Calculated properties

formula	space group	case	functional	remark	result
clean Cu2O(111) surface	-	C atom (in C4H10Ga; bonded to 2 H, C and Ga; one of 2 alike) of reacted GaEt3 (split into C4H10Ga (on O) and C2H5CuO (with CuO from the slab, with no bond to the surface)), coverage 0.81 per nm²	HSE06 ΔSCF on r²SCAN+rVV10 geometries	not checked against measurements; another termination may be more stable; the surface is metastable, as it has a lower form; includes a rearrangement of the slab; other products may be lower	core-level C 1s binding-energy shift (relative to C bonded to 2 H, C and Ga in gaseous GaEt3) -0.68 eV
rock-salt MgO	-	substitutional Hg on the Mg site, charge -1, spin 1/2, about Oh symmetry, nucleus: O with 5 Mg at 1.93 to 2.12 Å and 1 Hg at 2.36 Å, 2.36 Å from the atom with the most spin, mean of 6 alike	PBEsol on HSE06 geometries	-	isotropic ¹⁷O hyperfine coupling a -96.4 MHz; axial ¹⁷O hyperfine coupling b (A∥ = a + 2b) -10.8 MHz; quadrupole coupling eQVzz/h of ¹⁷O -0.15 MHz; net spin on the atom (in its Voronoi cell) 0.077 electrons
bare Mo(110) surface	-	band of the rock of CH3 bonded to C (mixed with the twist of CH2 bonded to C and Zn; the highest in wavenumber of 5 such; one mode per cell) at the reacting site after the step ZnEt2 → ZnEt* + Et*, 1.1 nm² cell	rev-vdW-DF2	such values missed their lab check in r2SCAN+rVV10; the product may have lower forms	harmonic wavenumber 1197 cm-1
InMe3 adsorbed on β-Si3N4(10-10) with 4.5 NH2 and 4.5 NH per nm²	-	coverage 0.76 per nm², intact	rev-vdW-DF2//r²SCAN+rVV10	not checked against measurements	adsorption energy (negative if bound) -1.10 eV
amorphous In-Ga-Zn oxide (In:Ga:Zn = 1:3:6)	-	O atom (neighbours Ga at 1.82 Å (which has 4 O), Zn at 1.91 Å (4 O), In at 2.17 Å (5 O); 2.77 Å from the defect) at interstitial H (charge -1; as H on metal; nearest metals In at 1.8 Å, Zn at 1.9 Å, Zn at 2.5 Å, Zn at 3.0 Å and Zn at 3.0 Å)	LAK on r²SCAN geometries	such values missed their lab check; a learned potential made the glass; usually not the lowest form at this charge	quadrupole coupling C_Q of ¹⁷O 4.18 MHz; field-gradient asymmetry η 0.29
amorphous In-Ga-Zn oxide (In:Ga:Zn = 1:4:1)	-	O atom (bonded to 1 In and 2 Ga; 3.60 Å from the defect) at interstitial H (charge +1; as a hydroxyl; nearest metals Zn at 2.4 Å, Ga at 2.6 Å, In at 2.7 Å, Ga at 2.9 Å and Ga at 3.3 Å)	HSE06 on r²SCAN geometries	such values missed their lab check; a learned potential made the glass	quadrupole coupling C_Q of ¹⁷O 6.23 MHz
wurtzite AlN	P63mc	substitutional Mo on the Al site, charge +1, spin 1, about C3v symmetry, nucleus: N with 3 Al at 1.91 Å and 1 Mo at 2.06 Å, 2.06 Å from the atom with the most spin	PBEsol on HSE06 geometries	-	isotropic ¹⁴N hyperfine coupling a -2.24 MHz; axial ¹⁴N hyperfine coupling b (A∥ = a + 2b) -1.15 MHz; quadrupole coupling eQVzz/h of ¹⁴N 0.74 MHz; net spin on the atom (in its Voronoi cell) 0.097 electrons
amorphous HfO2 with 6.7 OH per nm², then modified (OH replaced by F: 6.7 per nm²)	-	recoil ejection of HfF from the surface, kick along the outward normal to the group HfF as a whole with ligands that it shared with its neighbours, which has 4 Hf-O, 2 Hf-F and 1 F-Hf bonds to the surface and whose Hf lies 3.49 Å below the highest atom, 1.19 nm² cell at 0 K, one trajectory after a recoil of 25.7 eV, the departing fragment being the kicked atoms with any ligands that hung on them, less any that have broken away	r²SCAN molecular dynamics	a learned potential made the glass	magnetic moment within the departing fragment's atomic spheres (at 10.27 fs) 0.00 μB; magnetic moment within the departing fragment's atomic spheres (at 21.75 fs) 0.00 μB; magnetic moment within the departing fragment's atomic spheres (at 34.23 fs) 0.00 μB; magnetic moment within the departing fragment's atomic spheres (at 47.89 fs) 0.00 μB; magnetic moment within the departing fragment's atomic spheres (at 61.44 fs) 0.00 μB; magnetic moment within the departing fragment's atomic spheres (at 78.47 fs) 0.00 μB
substitutional P on a Mo site at the tetragonal MoSi2(110)/β-Si3N4(0001) coincidence interface	-	one solute atom per 0.53 nm², matched at 3:1 surface cells, rotated by 29.9°, Si3N4 strained by 3.1% and 2.8%	DFT-PBEsol	not checked against measurements; an idealized interface, with no sites tried inside the Si3N4	segregation energy from a substitutional site in bulk MoSi2 (negative if bound) (most stable site) -4.08 eV
clean GaAs(110) surface	-	C atom (bonded to H and 2 O) of intact adsorbed HCOOH, coverage 0.74 per nm²	HSE06 ΔSCF on r²SCAN+rVV10 geometries	its lab check passed, but had no case like this; less sure, as electrons probably drifted into a level that the hole pulls down	core-level C 1s binding energy (from the vacuum level of the adsorbate-free surface, calibrated to one measured line) 293.91 eV
(001)-oriented polar orthorhombic Hf0.5Zr0.5O2 (space group Pca2_1) between short-circuited tantalum-terminated TaN(111) electrodes	-	8 cation planes thick, ordered alloy, rock-salt TaN strained to fit the film, abrupt single-domain model, polarization counted from cubic fluorite, with 1/2 O removed and 1/2 N added for each outermost cation at its top interface	TASK on r²SCAN+rVV10 geometries	not checked against measurements; an electrode reconstructed; a band edge is near the Fermi level in r2SCAN+rVV10, so carriers may spill into the film; electrons in the film probably pin an interface's barrier	difference between the polarities in the two interfaces' mean electron barrier (polarized up minus down) -1.24 eV
α-Al2O3	-	substitutional C on the Al site complexed with substitutional Zn on the Al site, charge -1, spin 1/2, about C1 symmetry, nucleus: Al with 6 O at 1.76 to 2.22 Å, 3.21 Å from the atom with the most spin	r²SCAN on HSE06 geometries	-	quadrupole coupling eQVzz/h of ²⁷Al 9.25 MHz; net spin on the atom (in its Voronoi cell) 0.007 electrons